First-principles data

Within ωB97M-V/SMD//B3LYP-D4 with no outer waters, Pb(C2H3N3)2(H2O)3²⁺ (aq) (roughly square pyramidal, singlet, ligand bound by 2 ring N, protonated at ring N ×2; ligand, in any protonation state: 1,2,4-triazole) is found to have a lowest Wiberg bond order from Pb to the ligand's ring N of 0.30, a highest Wiberg bond order from Pb to the ligand's ring N of 0.35, a smallest Pb–O(water) Wiberg bond index (WBI) of 0.16 and a maximum Pb–OH₂ Wiberg bond index of 0.23. Within HSE06 (relaxed in HSE06), Cl on O's site in amorphous In-Ga oxide (In:Ga = 1:1) (remark: a learned potential made the glass; not checked against measurements; the sites that gave a value needn't be typical) is found to have a standard deviation over sites of the Fermi level, counted upwards from the conduction band minimum, at which the ion takes two electrons and parts into a neutral O vacancy and a distant ion (charge +1) of 0.37 eV. Within RPBE, a single W atom adsorbed on the Rh(111) surface at 1/4 ML O coverage (remark: not checked against measurements; the adatom is metastable, as it's lower once it enters or rearranges the surface; it may sink or react before it hops; the added element's arrangement is assumed) is found to have a hopping diffusion barrier E_hop along the lowest-barrier direction of 0.233 eV. tetragonal Mo5Si3 (space group No. 140) (W5Si3-type phase, stretched in the [110] direction under uniaxial stress conditions) was studied in r2SCAN (remark: past the first instability in r2SCAN), where its volume strain ε_V in tension at ε = 12.5% equals 5.6 %, its volume strain ε_V in tension at ε = 15% equals 6.7 %, its volume strain ε_V in tension at ε = 17.5% equals 7.8 %, its volume strain ε_V in tension at ε = 20% equals 9.0 % and its volume strain ε_V in tension at ε = 22.5% equals 10.3 %. An ordered monolayer of the phosphonic acid C18H39O3P (R-PO(OH)2 → RPO3H* + ½ H2, R = octadecyl) on bare Co(0001) substrate (grafting density 3.17 molecules/nm², 1 per simulation cell) was studied in optB88-vdW on rev-vdW-DF2 geometries (remark: not checked against measurements; noisy by about 0.05 eV), where its work function of the bare surface equals 5.23 eV. Within r²SCAN+rVV10, H_i near the a-HfO2/1L-WS2 interface (d = 4.3 Å from interface 1 into a-HfO2, first shell: 1 Hf / 1 O (charge +1), 2 Hf (charge -1)) (remark: one site in one model; one charge is only metastable; its depth differs with its charge; the same calculation in HSE06 missed its lab check) is found to have a CTL (+1/-1) referenced to the VBM of single-layer WS2 of 1.99 eV. A substitutional lithium impurity at the titanium site (Li_Ti) in cubic TiC (space group No. 225) was studied in RPBE on r²SCAN geometries (remark: not checked against measurements), where its heat of solution of lithium (references: bulk Li and bulk Ti) equals 5.37 eV. Within ωB97M-V//ωB97X-D3(BJ), the gas-phase ligand exchange AlH(CH3)2 + SiH(CH3)3 → AlH2(CH3) + Si(CH3)4 is found to have a κ_Eckart (highest TS, 100 °C) of 1, a κ_Eckart (highest TS, 200 °C) of 1, a κ_Eckart (highest TS, 300 °C) of 1 and a κ_Eckart (highest TS, 400 °C) of 1. The recoil ejection of Ta from the surface of clean TaC(100) surface (0.79 nm² slab at 0 K, Ta launched along the outward normal from 0.18 Å below the top atom, 5 bonds to substrate C) was studied in r²SCAN molecular dynamics (remark: not checked against measurements), where its estimated kinetic energy remaining in the outward motion of Ta once free of the surface, given a recoil of 14.68 eV equals 0.40 eV, its estimated kinetic energy remaining in the outward motion of Ta once free of the surface, given a recoil of 15.69 eV equals 1.25 eV and its estimated kinetic energy remaining in the outward motion of Ta once free of the surface, given a recoil of 18.32 eV equals 3.66 eV. Within ωB97M-V/SMD//B3LYP-D4, OH⁻-mediated scission of the Si-Si σ bond in SiF3-SiH2CH3 in water (cluster model of carbon-doped silicon) (associative pathway, 3 additional explicit waters, etchant concentration 1 mol/L) (remark: this method missed its lab check) is found to have a G(TS1) − ΣG(isolated reactants) at 25 °C (Si–O bond formation and 2 H transfers) of 36.3 kJ mol⁻¹, a Gibbs free energy of the first intermediate (adduct) relative to the separated reactants at 25 °C of -63.2 kJ mol⁻¹, a free energy of the second transition state (Si–Si bond breaking) with respect to the isolated reactants at 25 °C of 33.1 kJ mol⁻¹, a free energy of intermediate 2, with the bond cleaved and a new group on the centre, relative to the isolated reactants at 25 °C of 21.0 kJ mol⁻¹, a G_rel of the 3rd TS (2 H transfers, T = 25 °C, separated reactants as reference) of 27.3 kJ mol⁻¹ and a Gibbs energy ΔG of the post-reactive complex relative to the reactants at infinite separation (25 °C) of -178.3 kJ mol⁻¹. Boron trapped by the carbon vacancy in cubic VC (space group No. 225) (B adjacent to 6 V) was studied in RPBE on rescaled r²SCAN geometries (remark: not checked against measurements; run without spin, though r2SCAN would give the crystal moments), where its interstitial B–vacancy binding energy without zero-point correction (positive = attractive) equals 0.66 eV and its energy released when the vacancy captures an interstitial B atom (positive if exothermic, with r²SCAN zero-point correction) equals 0.66 eV. the reaction Ru(EtCp)(dmpd)* → Ru(dmpd)* + (EtCp)* on Ru(10-15) precovered with 5.9 CO per nm² (1.69 nm² cell, dmpd: 2,4-dimethylpentadienyl) was studied in RPBE//rev-vdW-DF2 (remark: any barrier to entering the layer is left out; no saddle was found on the path; the top lies below the separated reactants or products), where its highest energy on the proposed pathway, relative to the vapour-phase reactant equals 0.73 eV. Within r2SCAN, an O atom (bonded to 1 In and 2 Ga; 2.95 Å from the defect) at an O vacancy (charge +2; the missing O was bonded to 1 In and 2 Ga; nearest metals In at 2.4 Å, Ga at 2.4 Å, Zn at 2.7 Å, Zn at 2.8 Å and Zn at 3.0 Å) in amorphous 1:2:1 indium-gallium-zinc oxide (remark: not checked against measurements; a learned potential made the glass; without the cell's charged background, about 0.2 eV higher per unit of positive charge; with the core hole its sign may differ) is found to have a ΔE_B(O 1s, initial state) with respect to the pristine-film O average of -0.54 eV and an initial-state contribution to the O 1s binding energy shift, referenced to the same atom with no defect present of -0.06 eV. Within HSE06-D3(BJ)//r²SCAN+rVV10, the reaction Ge-H* + AlMe3 → Ge-Me* + AlHMe2 (ligand's swap with surface hydrogen) on Ge(100)-2×1 with both atoms of every dimer capped by a single H (A = 1.28 nm² per surface cell) (remark: not checked against measurements) is found to have an adsorption energy before reaction (negative if bound) of -0.71 eV, a reaction energy from separated reactants to separated products of 0.13 eV, an energy of reaction from isolated reactants to adsorbed products, before any product desorbs of -0.63 eV and a desorption energy of the gaseous product of 0.76 eV. the reaction SiH4* + Cl* → SiH3* + HCl* on Si-terminated tetragonal WSi2(112) precovered with 8.0 Cl per nm² (1.24 nm² cell) was studied in harmonic transition-state theory on optB88-vdW//rev-vdW-DF2 (remark: the same calculation in rev-vdW-DF2 missed its lab check on clean surfaces' barriers; the surface itself rearranges; the layer rearranges into a lower form than its reference; the layer has a lower arrangement that the search missed; the barrier may be too high, as the path starts above the reactants' lowest state; the layer rearranges into a higher form than its reference, and a lower one may exist; may include a further rebuilding of the surface), where its 200 °C forward rate constant per site at unit coverages, log10(k/s⁻¹) equals -12.0, its 300 °C forward rate constant per site at unit coverages, log10(k/s⁻¹) equals -7.9 and its 400 °C forward rate constant per site at unit coverages, log10(k/s⁻¹) equals -5.0. A substitutional iron impurity at the aluminum site (Fe_Al) in wurtzite AlN (charge 0, spin 5/2, about C3v symmetry, nucleus: Al with 4 N at 1.88 to 1.90 Å, 3.09 Å from the atom with the most spin, mean of 3 alike) was studied in r²SCAN on HSE06 geometries, where its aluminum-27 nuclear quadrupole coupling eQV_zz/h equals 1.72 MHz and its spin-up minus spin-down electron count in the atom's Voronoi cell equals 0.010 electrons. Within RPBE, a Si dangling bond back-bonded to three C atoms near the Al2O3/4H-SiC(0001) interface (0.8 Å into the 4H-SiC from interface 1, the Si face, (0001), of 4H-SiC against Al2O3, total charge 0, reaction: Si• + HCl → Si-Cl + H) (remark: one path at one site in one model; not checked against measurements) is found to have a reaction energy from isolated reactants to isolated products of 0.95 eV. The etch step PF3(g) → F (on 2 Mg) + PF2 (on 2 Mg and 1 O), with the surface's Mg-O parted (PF3 breaking its P-F bond) on clean MgO(100) surface (simulation cell of 1.41 nm²) was studied in HSE06-D3(BJ)//r²SCAN+rVV10 (remark: not checked against measurements; the path starts from an adduct; the product is barely a minimum; the saddle covers only a later part of the step; the saddle covers only part of the step; the saddle may be that of another motion), where its reverse activation barrier equals 0.00 eV. GaSb (F-43m) with N on 3.12% of the Sb sites (5.5×10²⁰ cm⁻³) (periodic array of neutral dopants, at the undoped r2SCAN+rVV10 lattice, site symmetry -43m) was studied in r2SCAN (remark: not checked against measurements), where its mean radius R_1 of the first coordination shell of N equals 2.097 Å, its N off-center displacement equals 0.00 Å and its average bond length of the replaced host atom before doping equals 2.643 Å. Cl_Se-doped wurtzite CdSe (P63mc, 6.25% of Se sites, 1.1×10²¹ cm⁻³) (ordered doping with neutral centers, lattice parameters constrained to undoped r2SCAN+rVV10 values, excluding spin-orbit coupling) was studied in HSE06 on r²SCAN geometries (remark: this method missed its lab check), where its Fermi energy measured from the top of the valence band equals 2.887 eV, its blue shift of the absorption edge equals 1.393 eV, its optical effective mass of the conduction electrons equals 0.441 m₀ and its unscreened plasma frequency equals 1.86 eV. Within r²SCAN+rVV10//rev-vdW-DF2, HfCpNCl adsorbed on Hf/N-terminated HfN(100) (remark: the same calculation in rev-vdW-DF2 missed its lab check) is found to have a formation energy referenced to solid Hf and gas-phase CH4, HCl, NH3 and H2 of 1.14 eV. Within PW6B95-D3(BJ)//ωB97X-D3(BJ), the gas-phase reaction Ru(C2H5)Cp(CO)2 + HOSiH2OSiH2OH → Ru(OSiH2OSiH2OH)Cp(CO)2 + C2H6 (path: proton relay through the neighboring OH; second reactant: a molecular model of a pair of neighbouring silanols; surface modeled: silica) (remark: not checked against measurements; DFT didn't confirm the whole path; the direct proton transfer may be lower) is found to have a H(TS) − ΣH(isolated starting reactants) at 298 K for step 1 of 2 on the singlet path of 117.1 kJ mol⁻¹. A Zn atom (bonded to 3 O and 1 H; to 4 O without the defect; 1.59 Å from the defect) at an O vacancy holding one H (charge -1; as H on metal; the missing O was bonded to 1 In, 1 Ga and 2 Zn; nearest metals Zn at 1.6 Å, Ga at 1.7 Å, Zn at 2.0 Å, In at 2.6 Å and Zn at 3.2 Å) in amorphous 4:2:3 indium-gallium-zinc oxide was studied in HSE06 on r²SCAN geometries (remark: such values missed their lab check; a learned potential made the glass; it may ionize in a larger cell; metals trap two of the electrons, and in HSE06 such forms are almost never as stable as charge +1), where its ⁶⁷Zn quadrupolar coupling constant C_Q equals 13.8 MHz. Within DD-PBE0 on HSE06 geometries, N on P's site next to Si on Ga's site in zinc-blende GaP (space group F-43m) (charge 0, spin 1/2, about Cs symmetry, nucleus: Ga with 1 N at 2.12 Å and 3 P at 2.39 to 2.41 Å, 3.29 Å from the atom with the most spin) (remark: probably depends on the cell's size) is found to have a spin-up minus spin-down electron count in the atom's Voronoi cell of 0.053 electrons.